Simulation summary

[DFT-LDA] ordered PtGe₀.₅Si₀.₅, (100)-oriented film, thickness t ≈ 7 Å (ordered-cell indices), Sn substitution at the outermost Ge sites: vacuum work function = 4.9 eV
[GGA-PBEsol] WSi2, (0001) film, about 9 Å thick, with Sn for the outermost Si: vacuum work function = 3.8 eV
[GGA-PBEsol] Ag₂In₃ [P3̄m1, no. 164], (101̄0) face, 12.2 Å slab: vacuum work function = 4.2 eV
[GGA-PBE] SiWN₂ [P3m1, no. 156], (112̄0) face, 5.8 Å slab: vacuum work function = 4.7 eV
[GGA-PBEsol] ordered Co₂Si₀.₅Ge₀.₅ [P2₁/m, no. 11], (0 1 0) face, 7.4 Å slab: vacuum work function = 4.9 eV
[GGA-PBEsol] iron [Fm3̄m, no. 225], (1 1 1) face, 11.8 Å slab (remark: doubtful): vacuum work function = 5.3 eV; vs observed: Fe (bcc, Im-3m): work function = 4.81 eV (single crystal, (111) face, photoemission)
[GGA-PBEsol] FeNiB, (010) film, about 8 Å thick ({100} on the underlying tetragonal axes), with Co for the outermost Fe: vacuum work function = 4.3 eV
[r²SCAN] diruthenium phosphide [Fm3̄m, no. 225], (1 1 1) face, 12.7 Å slab: vacuum work function = 4.7 eV